When the (110) surface of ZrPd2Ag in P4/mmm (t_film = 9.7 Å) is calculated with DFT-PBEsol, the surface energy is 1.41 J/m².

When the (100) surface of Al2PAs in Pmn2_1 (t_film = 5.9 Å) is calculated with DFT (LDA) (remark: doubtful: it includes the strain energy of another functional's geometry), the surface energy is 0.95 J/m².

We ran DFT (LDA) on the (11-20) surface of Ir3Zn in P-6m2 (t_film = 6.8 Å) (remark: doubtful: it includes the strain energy of another functional's geometry) and found that its surface energy is 3.48 J/m².

We ran MACE-MPA-0 (machine-learned potential) on the (10-10) surface of PdNiF6 in R-3 (t_film = 4.3 Å) and found that its surface energy is 0.53 J/m².

We ran HISS+SOC on the (11-20) surface of BaCaAs2 in P-6m2 (t_film = 9.4 Å) (remark: doubtful: it includes the strain energy of another functional's geometry) and found that its surface energy is 0.80 J/m².

We ran DFT-r2SCAN on the (100) surface of HgZnS2 in Pmn2_1 (t_film = 9.8 Å) and found that its surface energy is 0.35 J/m².

We ran HISS on the (110) surface of LuZn2 in Imma (t_film = 9.1 Å) (remark: doubtful: it includes the strain energy of another functional's geometry) and found that its surface energy is 1.54 J/m².

When the (001) surface of Sn4OF6 in P212121 (8.0 Å film) is calculated with HISS+SOC (remark: doubtful: it includes the strain energy of another functional's geometry), the surface energy is 0.11 J/m².

When the (010) surface of Mn3Fe2Co in Cmm2 (t_film = 3.9 Å) is calculated with HSE12 (remark: doubtful: it includes the strain energy of another functional's geometry), the surface energy is 1.69 J/m².

We ran PBEsol+D3(BJ) on the (100) surface of Mg2AgAlS4 in I-42m (8.5 Å film) (remark: doubtful: it includes the strain energy of another functional's geometry) and found that its surface energy is 1.20 J/m².

We ran DFT-r2SCAN on the (110) surface of MoCo3Al2 in P4/mmm (t_film = 7.7 Å) (remark: doubtful: it includes the strain energy of another functional's geometry) and found that its surface energy is 2.71 J/m².

When the (001) surface of TiGaAl in I4_1/amd (t_film = 6.0 Å) is calculated with DFT-HSE06 (remark: doubtful: it includes the strain energy of another functional's geometry), the surface energy is 1.76 J/m².

When the (010) surface of Pb3SnSSe3 in Cm (t_film = 4.2 Å) is calculated with PET-OMat-S (machine-learned potential), the surface energy is 0.16 J/m².

We ran optB88-vdW on the (100) surface of Tl2MnSnTe4 in I-42m (t_film = 12.6 Å) (remark: not the ground state; doubtful: it includes the strain energy of another functional's geometry) and found that its surface energy is 0.31 J/m².

We ran DFT-PBEsol on the (110) surface of CsHgBrI2 in P2_1/m (t_film = 10.2 Å) and found that its surface energy is 0.05 J/m².

When the (010) surface of Mo3CoNi2Si3 in Imm2 (t_film = 4.0 Å) is calculated with DFT-HSE06 (remark: doubtful: it includes the strain energy of another functional's geometry), the surface energy is 2.05 J/m².

When the (010) surface of Pd3Au4 in Immm (t_film = 3.9 Å) is calculated with DFT-r2SCAN, the surface energy is 1.50 J/m².

When the (10-10) surface of Hf2NiAsP in P6_3/mmc (t_film = 9.8 Å) is calculated with MACE-MPA-0 (machine-learned potential), the surface energy is 1.77 J/m².

When the (11-20) surface of LuCuZnAs2 in P3m1 (t_film = 8.1 Å) is calculated with SevenNet-0 (machine-learned potential), the surface energy is 0.75 J/m².

When the (11-20) surface of Ir2Co3Ag in P3m1 (6.6 Å film) is calculated with SevenNet-0 (machine-learned potential), the surface energy is 2.17 J/m².

We ran HSE12s on the (11-20) surface of LuTlPo2 in R-3m (t_film = 8.8 Å) (remark: doubtful: it includes the strain energy of another functional's geometry) and found that its surface energy is 0.39 J/m².

We ran SCAN+rVV10 on the (11-20) surface of GaAlAs2 in P-3m1 (t_film = 11.2 Å) (remark: doubtful: it includes the strain energy of another functional's geometry) and found that its surface energy is 0.57 J/m².

We ran DFT-PBEsol on the (10-10) surface of SnTe2 in P-3m1 (11.1 Å film) and found that its surface energy is 0.43 J/m².

We ran SevenNet-0 (machine-learned potential) on the (101) surface of BaCaPb in P4/nmm (8.9 Å film) and found that its surface energy is 0.51 J/m².

We ran DFT-r2SCAN on the (10-11) surface of KRuO3 in R-3m (t_film = 17.9 Å) and found that its surface energy is 0.46 J/m².

When the (100) surface of In6PSb5 in C2 (t_film = 20.4 Å) is calculated with DFT-PBEsol, the surface energy is 0.44 J/m².

We ran r2SCAN+SOC on the (010) surface of CaMgPd in Pnma (t_film = 8.6 Å) (remark: doubtful: it includes the strain energy of another functional's geometry) and found that its surface energy is 0.93 J/m².

When the (100) surface of Mg5In in Amm2 (t_film = 8.1 Å) is calculated with HSE03 (remark: doubtful: it includes the strain energy of another functional's geometry), the surface energy is 0.68 J/m².

We ran DFT (LDA) on the (11-20) surface of Ti3Cu4Al2 in P-3m1 (t_film = 8.5 Å) (remark: doubtful: it includes the strain energy of another functional's geometry) and found that its surface energy is 2.23 J/m².

We ran DFT (LDA) on the (101) surface of RuAl2 in I4/mmm (t_film = 8.8 Å) (remark: doubtful: it includes the strain energy of another functional's geometry) and found that its surface energy is 2.53 J/m².

When the (001) surface of ZrTiGe in I4/mmm (t_film = 22.3 Å) is calculated with PET-OMat-S (machine-learned potential), the surface energy is 1.41 J/m².

When the (10-10) surface of Ba6NiAu in P-31c (t_film = 13.3 Å) is calculated with DFT-PBEsol, the surface energy is 0.40 J/m².